Within optB88-vdW//rev-vdW-DF2, *CHCH(O)CHC → *CCHCH(C)O + *H over Ir(111) (remark: not checked against measurements) is found to have a ΔEr (each adsorbed species calculated separately) of 0.09 eV. Within RPBE//rev-vdW-DF2, the reaction AlF* → Al* + F* on Ru(0001) (remark: this method puts whole depositions too far uphill) is found to have a ΔEr (each adsorbed species calculated separately) of 1.92 eV. Within r2SCAN+rVV10, the reaction MoCl5 → MoCl4* + Cl* at a full inhibitor layer of bis(dimethylamino)dimethylsilane (bound by SiMe2(NMe2)2 → SiC6H17N2* + ½ H2; 2.0 per nm²) on bare molybdenum(110) (supercell area of 1.54 nm²) (remark: not checked against measurements; other bonds change too; the inhibitors move aside, over an unknown barrier) is found to have an E(adsorbed products) − E(separated reactants) of -6.41 eV. The reaction OctPO3H2 → C8H18O3P* + H* (by O-H scission, opening one of the surface's Si-O bonds; OctPO3H2 = octylphosphonic acid) on amorphous SiO2 surface bearing 4.1 OH groups per nm² (supercell area of 2.90 nm²) was studied in ωB97M-V//r2SCAN+rVV10 (remark: not checked against measurements; one patch of a glass that a learned potential made; the slab has a lower form), where its E(adsorbed products) − E(separated reactants) equals -2.02 eV. Within RPBE//rev-vdW-DF2, the elementary step SiF* → F* + Si* on C54-TiSi2(111) with Si termination (remark: not checked against measurements; the surface itself rearranges) is found to have a ΔEr (each adsorbed species calculated separately) of -0.05 eV. Within rev-vdW-DF2, the reaction Rh(CH2CHCHCH2)(Cp)* + O* → Rh(Cp)* + CH2CHCHCH2O* on Rh(111) (remark: this method puts whole depositions too far uphill) is found to have a ΔEr (each adsorbed species calculated separately) of 0.06 eV. dissociation of adsorbed SiCl3OH into SiCl2OH* and Cl* on Si-terminated t-WSi2(112) (tetragonal) was studied in RPBE//rev-vdW-DF2 (remark: not checked against measurements), where its ΔEr (each adsorbed species calculated separately) equals -0.93 eV. Within r2SCAN+rVV10//rev-vdW-DF2, the surface reaction AlO(ads) → Al(ads) + O(ads) on W(110) (remark: this method puts whole depositions too far uphill) is found to have a ΔEr (each adsorbed species calculated separately) of -0.52 eV.